Calculated properties

CeThBr7 [R3m] was studied in r2SCAN+U (remark: the magnetic order is undecided), where its magnetization M equals 0.04 μ_B/atom.

scheelite-type LuVO4 [I4_1/a] was studied in DFT-PBE, where its magnetization M equals 0.00 μ_B/atom.

TiPd2Zn [P63/mmc] was studied in DFT (r2SCAN), where its magnetization M equals 0.00 μ_B/atom.

CeCoF6 [R-3] was studied in r2SCAN+U (remark: the magnetic order is undecided), where its magnetization M equals 0.00 μ_B/atom.

BeCO3·H2O [Cc] was studied in hybrid DFT (HSE06), where its magnetization M equals 0.00 μ_B/atom.

TlNO2 [P3121] was studied in hybrid DFT (HSE06), where its magnetization M equals 0.00 μ_B/atom.

MnNbCl6 [R-3] was studied in r2SCAN+U+rVV10 (remark: the magnetic order is undecided), where its magnetization M equals 0.00 μ_B/atom.

Within r2SCAN+rVV10, AgCuO2 [C2/m] is found to have a magnetization M of 0.00 μ_B/atom.